additional B atom in a-TaN, mean over cells by r²SCAN on a learned potential's geometries (remark: a learned potential made the glass; too high, as those sites weren't relaxed in DFT) → median ΔE of the other sites relative to the lowest-energy site 2.98 eV